Cd₃S₂O (space group Cc, No. 9) by DFT (LDA) (remark: doubtful: it includes the strain energy of another functional's geometry) -> energy of mixing from CdO and CdS in the P63mc structure 26.16 meV/atom